{"compound": "ThTc2Si2", "space_group": "I4/mmm", "system": "neutral silicon-on-technetium antisite, under +1.6% of biaxial strain in the (001) plane (on the ordered crystal's own axes), 25-atom cell, from the pure elements", "method": "DFT (r2SCAN)", "formation enthalpy [eV]": 0.83}
{"compound": "InGa2P3", "space_group": "P2_1", "system": "neutral phosphorus vacancy (site 3 of 3), 24-atom cell, from the pure elements", "method": "DFT (LDA)", "remark": "doubtful: it includes the strain energy of another functional's geometry", "formation enthalpy [eV]": 3.31}
{"compound": "ScPdSb", "space_group": "Imm2", "system": "neutral antimony-on-scandium antisite, under +0.75% of biaxial strain in the (110) plane (on the ordered crystal's own axes), 24-atom cell, from the pure elements", "method": "PET-OMat-S (machine-learned potential)", "formation enthalpy [eV]": 3.09}
{"compound": "InAl2P3", "space_group": "Imm2", "system": "neutral phosphorus vacancy (next to 3 Al and 1 In), 30-atom cell, from the pure elements", "method": "r2SCAN+rVV10", "remark": "doubtful: it includes the strain energy of another functional's geometry", "formation enthalpy [eV]": 4.24}
{"compound": "GaTeCl", "space_group": "Pnnm", "system": "neutral hydrogen in an interstitial position, 24-atom cell, from the pure elements", "method": "PBE+D3(BJ)", "formation enthalpy [eV]": 1.76}
{"compound": "Zn4S2SeTe", "space_group": "R3m", "system": "neutral sulfur vacancy (site 2 of 2), 32-atom cell, from the pure elements", "method": "DFT (PBE)", "formation enthalpy [eV]": 3.41}
{"compound": "HgAlInS2Se2", "space_group": "C2", "system": "neutral indium vacancy, 35-atom cell, from the pure elements", "method": "r2SCAN+D3(BJ)", "remark": "doubtful: it includes the strain energy of another functional's geometry", "formation enthalpy [eV]": 4.07}
{"compound": "1T-NbS2", "system": "neutral hydrogen in an interstitial position, under +1% of biaxial strain in the (0001) plane, 27-atom cell, Nb-rich", "method": "DFT (r2SCAN)", "remark": "doubtful: it includes the strain energy of another functional's geometry", "formation enthalpy [eV]": -0.04}
{"compound": "GaAlSb2", "space_group": "R3m", "system": "neutral antimony vacancy (next to 1 Al and 3 Ga), 28-atom cell, from the pure elements", "method": "rev-vdW-DF2", "remark": "doubtful: it includes the strain energy of another functional's geometry", "formation enthalpy [eV]": 2.66}
{"compound": "PbGe", "space_group": "F-43m", "system": "neutral Ge vacancy, 32-atom cell, Pb-rich", "method": "vdW-DF-C09", "remark": "doubtful: it includes the strain energy of another functional's geometry", "formation enthalpy [eV]": 1.32}
{"compound": "CuPt-ordered GaAlAs2", "space_group": "R3m", "system": "neutral Ga-on-As antisite (next to 1 Al and 3 Ga), 64-atom cell, from the pure elements", "method": "MACE-MPA-0 (machine-learned potential)", "formation enthalpy [eV]": 1.55}
{"compound": "InGa3Se4", "space_group": "P3m1", "system": "neutral indium vacancy, under -1% of biaxial strain in the (0001) plane, 32-atom cell, from the pure elements", "method": "DFT (LDA)", "remark": "doubtful: it includes the strain energy of another functional's geometry", "formation enthalpy [eV]": 3.01}
{"compound": "beta-Si3N4", "space_group": "P63/m", "system": "neutral N vacancy (site 1 of 2), 28-atom cell, Si-rich", "method": "DFT (PBEsol)", "formation enthalpy [eV]": 3.32}
{"compound": "ZrSnSe4", "space_group": "Imma", "system": "neutral selenium vacancy (next to 2 Sn and 1 Zr), 24-atom cell, from the pure elements", "method": "DFT (PBEsol)", "remark": "doubtful: it includes the strain energy of another functional's geometry", "formation enthalpy [eV]": 0.58}
{"compound": "TaMoCo6", "space_group": "P4/mmm", "system": "neutral molybdenum vacancy, 32-atom cell, from the pure elements", "method": "r2SCAN+rVV10", "remark": "doubtful: it includes the strain energy of another functional's geometry", "formation enthalpy [eV]": 2.57}
{"compound": "BiTaN2S", "space_group": "P-6m2", "system": "neutral sulfur vacancy (6-fold site), 30-atom cell, from the pure elements", "method": "SevenNet-l3i5 (machine-learned potential)", "formation enthalpy [eV]": 0.77}